formula	space group	system	functional	density of states within about 0.4 eV of the Fermi level [states/eV per atom]
HfCoSi	Pnma	Mo substituting for Co, 1 in 8	r2SCAN+rVV10	0.615